compound  system  theory  remark  result
two-atom system of uncharged Ru and Hg in free space  ΔE = E$_{pair}$ − ΣE_atom, lowest electronic state identified  scalar-relativistic Hartree-Fock  not checked against measurements  pair interaction energy at an interatomic distance of 1.5 Å 38.52 eV; pair interaction energy at an interatomic distance of 1.6 Å 27.11 eV; pair interaction energy at an interatomic distance of 1.8 Å 12.68 eV; pair interaction energy at an interatomic distance of 2 Å 5.846 eV; pair interaction energy at an interatomic distance of 2.2 Å 2.628 eV; pair interaction energy at an interatomic distance of 2.4 Å 1.148 eV
two-atom system of uncharged Cr and Cu in free space  ΔE = E$_{pair}$ − ΣE_atom, lowest electronic state identified  scalar-relativistic Hartree-Fock  not checked against measurements  pair interaction energy at an interatomic distance of 0.25 Å 7559.5 eV; pair interaction energy at an interatomic distance of 0.3 Å 4878.8 eV; pair interaction energy at an interatomic distance of 0.35 Å 3326.3 eV; pair interaction energy at an interatomic distance of 0.4 Å 2367.2 eV; pair interaction energy at an interatomic distance of 0.45 Å 1646.4 eV; pair interaction energy at an interatomic distance of 0.5 Å 1149.7 eV
two-atom system of uncharged F and Sn in free space  ΔE = E$_{pair}$ − ΣE_atom, lowest electronic state identified  scalar-relativistic ωB97M-V  not checked against measurements  pair interaction energy at an interatomic distance of 1.1 Å 43.37 eV; pair interaction energy at an interatomic distance of 1.2 Å 23.92 eV; pair interaction energy at an interatomic distance of 1.3 Å 11.81 eV; pair interaction energy at an interatomic distance of 1.4 Å 4.418 eV; pair interaction energy at an interatomic distance of 1.5 Å -0.006 eV; pair interaction energy at an interatomic distance of 1.6 Å -2.578 eV
two-atom system of uncharged He and Ga in free space  ΔE = E$_{pair}$ − ΣE_atom, lowest electronic state identified  scalar-relativistic LDA  not checked against measurements  pair interaction energy at an interatomic distance of 1.3 Å 3.493 eV; pair interaction energy at an interatomic distance of 1.4 Å 2.370 eV; pair interaction energy at an interatomic distance of 1.5 Å 1.621 eV; pair interaction energy at an interatomic distance of 1.6 Å 1.109 eV; pair interaction energy at an interatomic distance of 1.8 Å 0.504 eV; pair interaction energy at an interatomic distance of 2 Å 0.205 eV
two-atom system of uncharged Br and In in free space  ΔE = E$_{pair}$ − ΣE_atom, lowest electronic state identified  scalar-relativistic LDA  not checked against measurements  pair interaction energy at an interatomic distance of 0.3 Å 10239.7 eV; pair interaction energy at an interatomic distance of 0.35 Å 6935.4 eV; pair interaction energy at an interatomic distance of 0.4 Å 4911.6 eV; pair interaction energy at an interatomic distance of 0.45 Å 3457.2 eV; pair interaction energy at an interatomic distance of 0.5 Å 2488.7 eV; pair interaction energy at an interatomic distance of 0.6 Å 1400.5 eV
two-atom system of uncharged Ti and Mo in free space  ΔE = E$_{pair}$ − ΣE_atom, lowest electronic state identified  scalar-relativistic LDA  not checked against measurements  pair interaction energy at an interatomic distance of 2 Å -5.107 eV
two-atom system of uncharged Sb and Te in free space  ΔE = E$_{pair}$ − ΣE_atom, lowest electronic state identified  scalar-relativistic LDA  not checked against measurements  pair interaction energy at an interatomic distance of 0.35 Å 9614.7 eV; pair interaction energy at an interatomic distance of 0.4 Å 6730.9 eV; pair interaction energy at an interatomic distance of 0.45 Å 4876.7 eV; pair interaction energy at an interatomic distance of 0.5 Å 3609.3 eV; pair interaction energy at an interatomic distance of 0.6 Å 2035.7 eV; pair interaction energy at an interatomic distance of 0.7 Å 1196.3 eV
two-atom system of uncharged Cl and Sr in free space  ΔE = E$_{pair}$ − ΣE_atom, lowest electronic state identified  scalar-relativistic PBE0  not checked against measurements  pair interaction energy at an interatomic distance of 1.1 Å 86.20 eV; pair interaction energy at an interatomic distance of 1.2 Å 58.65 eV; pair interaction energy at an interatomic distance of 1.3 Å 40.23 eV; pair interaction energy at an interatomic distance of 1.4 Å 27.55 eV; pair interaction energy at an interatomic distance of 1.5 Å 18.19 eV; pair interaction energy at an interatomic distance of 1.6 Å 11.38 eV
two-atom system of uncharged Tc and Bi in free space  ΔE = E$_{pair}$ − ΣE_atom, lowest electronic state identified  scalar-relativistic LDA  not checked against measurements  pair interaction energy at an interatomic distance of 0.4 Å 8034.2 eV; pair interaction energy at an interatomic distance of 0.45 Å 5615.3 eV; pair interaction energy at an interatomic distance of 0.5 Å 4041.4 eV; pair interaction energy at an interatomic distance of 0.6 Å 2246.7 eV; pair interaction energy at an interatomic distance of 0.7 Å 1303.5 eV; pair interaction energy at an interatomic distance of 0.8 Å 772.1 eV
an isolated pair of neutral Cd and Cs atoms  lowest electronic state found, relative to the separate atoms  scalar-relativistic ωB97M-V  not checked against measurements  pair interaction energy at an interatomic distance of 3.75 Å -0.012 eV
two-atom system of uncharged Na and Cd in free space  ΔE = E$_{pair}$ − ΣE_atom, lowest electronic state identified  scalar-relativistic Hartree-Fock  not checked against measurements  pair interaction energy at an interatomic distance of 0.5 Å 1037.1 eV; pair interaction energy at an interatomic distance of 0.6 Å 590.0 eV; pair interaction energy at an interatomic distance of 0.7 Å 356.1 eV; pair interaction energy at an interatomic distance of 0.8 Å 226.4 eV; pair interaction energy at an interatomic distance of 0.9 Å 149.0 eV; pair interaction energy at an interatomic distance of 1 Å 97.71 eV
an isolated pair of neutral Lu and Ir atoms  lowest electronic state found, relative to the separate atoms  scalar-relativistic MP2  not checked against measurements  pair interaction energy at an interatomic distance of 1 Å 263.7 eV
two-atom system of uncharged Sr and Ba in free space  ΔE = E$_{pair}$ − ΣE_atom, lowest electronic state identified  scalar-relativistic MP2  not checked against measurements  pair interaction energy at an interatomic distance of 0.35 Å 8227.7 eV; pair interaction energy at an interatomic distance of 0.4 Å 5634.5 eV; pair interaction energy at an interatomic distance of 0.45 Å 4033.1 eV; pair interaction energy at an interatomic distance of 0.5 Å 2997.5 eV; pair interaction energy at an interatomic distance of 0.6 Å 1742.8 eV; pair interaction energy at an interatomic distance of 0.7 Å 1031.0 eV
two-atom system of uncharged Kr and Au in free space  ΔE = E$_{pair}$ − ΣE_atom, lowest electronic state identified  scalar-relativistic Hartree-Fock  not checked against measurements  pair interaction energy at an interatomic distance of 0.35 Å 9709.3 eV; pair interaction energy at an interatomic distance of 0.4 Å 6701.0 eV; pair interaction energy at an interatomic distance of 0.45 Å 4726.6 eV; pair interaction energy at an interatomic distance of 0.5 Å 3359.2 eV; pair interaction energy at an interatomic distance of 0.6 Å 1792.3 eV; pair interaction energy at an interatomic distance of 0.7 Å 1039.8 eV
an isolated pair of neutral Ca and La atoms  lowest electronic state found, relative to the separate atoms  scalar-relativistic CCSD(T)  not checked against measurements  pair interaction energy at an interatomic distance of 0.4 Å 3479.4 eV; pair interaction energy at an interatomic distance of 0.45 Å 2541.3 eV; pair interaction energy at an interatomic distance of 0.5 Å 1882.9 eV; pair interaction energy at an interatomic distance of 0.6 Å 1048.9 eV; pair interaction energy at an interatomic distance of 0.7 Å 626.7 eV; pair interaction energy at an interatomic distance of 0.8 Å 401.4 eV
two-atom system of uncharged N and Mn in free space  ΔE = E$_{pair}$ − ΣE_atom, lowest electronic state identified  scalar-relativistic PBE0  not checked against measurements  pair interaction energy at an interatomic distance of 0.125 Å 8680.1 eV; pair interaction energy at an interatomic distance of 0.15 Å 6326.4 eV; pair interaction energy at an interatomic distance of 0.2 Å 3626.7 eV; pair interaction energy at an interatomic distance of 0.25 Å 2237.9 eV; pair interaction energy at an interatomic distance of 0.3 Å 1471.3 eV; pair interaction energy at an interatomic distance of 0.35 Å 1020.1 eV
two-atom system of uncharged Sc and Cs in free space  ΔE = E$_{pair}$ − ΣE_atom, lowest electronic state identified  scalar-relativistic Hartree-Fock  not checked against measurements  pair interaction energy at an interatomic distance of 1.2 Å 95.62 eV; pair interaction energy at an interatomic distance of 1.3 Å 69.03 eV; pair interaction energy at an interatomic distance of 1.4 Å 50.10 eV; pair interaction energy at an interatomic distance of 1.5 Å 37.00 eV; pair interaction energy at an interatomic distance of 1.6 Å 27.32 eV; pair interaction energy at an interatomic distance of 1.8 Å 15.00 eV
two-atom system of uncharged Si and In in free space  ΔE = E$_{pair}$ − ΣE_atom, lowest electronic state identified  scalar-relativistic r2SCAN  not checked against measurements  pair interaction energy at an interatomic distance of 1.2 Å 45.62 eV; pair interaction energy at an interatomic distance of 1.3 Å 30.28 eV; pair interaction energy at an interatomic distance of 1.4 Å 20.12 eV; pair interaction energy at an interatomic distance of 1.5 Å 13.17 eV; pair interaction energy at an interatomic distance of 1.6 Å 8.339 eV; pair interaction energy at an interatomic distance of 1.8 Å 2.620 eV
two-atom system of uncharged N and Si in free space  ΔE = E$_{pair}$ − ΣE_atom, lowest electronic state identified  scalar-relativistic MP2  not checked against measurements  pair interaction energy at an interatomic distance of 0.9 Å 37.97 eV; pair interaction energy at an interatomic distance of 1 Å 20.14 eV; pair interaction energy at an interatomic distance of 1.1 Å 8.941 eV; pair interaction energy at an interatomic distance of 1.2 Å 2.246 eV; pair interaction energy at an interatomic distance of 1.3 Å -1.526 eV; pair interaction energy at an interatomic distance of 1.4 Å -3.431 eV
an isolated pair of neutral Be and Ba atoms  lowest electronic state found, relative to the separate atoms  scalar-relativistic PBE0  not checked against measurements  pair interaction energy at an interatomic distance of 2.6 Å 0.180 eV
an isolated pair of neutral Sr and W atoms  lowest electronic state found, relative to the separate atoms  scalar-relativistic LDA  not checked against measurements; lacks spin-orbit coupling, which matters here  pair interaction energy at an interatomic distance of 1.1 Å 140.5 eV; pair interaction energy at an interatomic distance of 1.2 Å 89.83 eV; pair interaction energy at an interatomic distance of 1.3 Å 57.98 eV; pair interaction energy at an interatomic distance of 1.4 Å 37.14 eV; pair interaction energy at an interatomic distance of 1.5 Å 23.09 eV; pair interaction energy at an interatomic distance of 1.6 Å 13.99 eV
two-atom system of uncharged N and Hf in free space  ΔE = E$_{pair}$ − ΣE_atom, lowest electronic state identified  scalar-relativistic r2SCAN  not checked against measurements; lacks spin-orbit coupling, which matters here  pair interaction energy at an interatomic distance of 1.4 Å -1.753 eV; pair interaction energy at an interatomic distance of 1.5 Å -4.160 eV
two-atom system of uncharged K and In in free space  ΔE = E$_{pair}$ − ΣE_atom, lowest electronic state identified  scalar-relativistic r2SCAN  not checked against measurements  pair interaction energy at an interatomic distance of 2 Å 4.139 eV; pair interaction energy at an interatomic distance of 2.2 Å 1.973 eV; pair interaction energy at an interatomic distance of 2.4 Å 0.809 eV; pair interaction energy at an interatomic distance of 2.6 Å 0.198 eV; pair interaction energy at an interatomic distance of 2.8 Å -0.184 eV; pair interaction energy at an interatomic distance of 3 Å -0.482 eV
two-atom system of uncharged Cl and Ag in free space  ΔE = E$_{pair}$ − ΣE_atom, lowest electronic state identified  scalar-relativistic MP2  not checked against measurements  pair interaction energy at an interatomic distance of 0.3 Å 5661.5 eV; pair interaction energy at an interatomic distance of 0.35 Å 3906.8 eV; pair interaction energy at an interatomic distance of 0.4 Å 2724.2 eV; pair interaction energy at an interatomic distance of 0.45 Å 1957.9 eV; pair interaction energy at an interatomic distance of 0.5 Å 1446.2 eV; pair interaction energy at an interatomic distance of 0.6 Å 840.9 eV